{"formula": "Zr substituting for Hf at the 180° domain wall on (110) in ferroelectric orthorhombic (Pca2_1) HfO2", "case": "tetragonal distortion reversed and polar layers not offset, charge 0, defect at fractional (0, 0, 0) of the non-polar parent cell, one defect per 73 Å² of wall, wall migrating with O moving across the cation plane", "xc": "r2SCAN on r2SCAN+rVV10 geometries", "remark": "not checked against measurements; depends on the cell's width", "easier-direction activation barrier for a domain-wall step across the defect [eV]": 0.262, "E_a for the wall step through the defect, harder direction [eV]": 0.265, "overall barrier to wall passage through the defect, lower-barrier direction [eV]": 0.287, "overall DW propagation barrier across the defect site (harder direction) [eV]": 0.287, "energy barrier for moving the defect-free domain wall over the same wall area [eV]": 0.283}